Calculated properties

Na2La2Zr3O10 in I4/mmm (at 2 GPa) was studied in PBEsol, where its cell parameter a equals 4.011 Å, its cell length c equals 29.98 Å, its density ρ equals 5.215 g/cm^3, its average nearest-neighbor distance equals 2.094 Å and its d_avg (Zr site to first-shell neighbours) equals 2.035 Å.
trigonal InBN2 in #156 was studied in r2SCAN, where its average electron effective mass equals 0.20 m_e.
monoclinic CdZnO2 in #8 (P1 order with 54% unlike pairs) was studied in HSE06+D3(BJ), where its calculated band-gap energy equals 1.55 eV.
Within rev-vdW-DF2, monoclinic MoSTe in #6 is found to have a formation energy of -0.60 eV per atom.
Pt5InPb in P4/mmm was studied in PBE, where its volume equals 18.6 Å³ per atom.
K4ZnP2 in R-3m was studied in AM05, where its calculated direct gap Eg,dir equals 1.076 eV.
orthorhombic WMo3Te8 in #25 (-2% uniaxial strain along [001]) was studied in rev-vdW-DF2, where its calculated band-gap energy equals 0.72 eV.
Within PBE+U, rhombohedral BaSc2TiO6 in #155 (remark: doubtful) is found to have a reciprocal of the direction-averaged inverse hole effective mass of 1.706 m_e.
Within PBE, Sc2Mn21C6 in Fm-3m is found to have a maximum local spin moment of 1.870 μ_B.
MgInAlO4 in R3m (+1% uniaxial strain along [1-100]) was studied in PBE, where its average electron effective mass equals 0.30 m_e.
Within PET-OMat-S (machine-learned potential), hexagonal Ta2VN3 in #187 is found to have a softest optical mode frequency at q = 0 (negative if unstable) of 70.53 cm-1.
Within LDA, rhombohedral ZnSnN2 in #166 (on the lattice of ZnGeN2) (remark: doubtful) is found to have a reciprocal of the direction-averaged inverse hole effective mass of 0.437 m_e.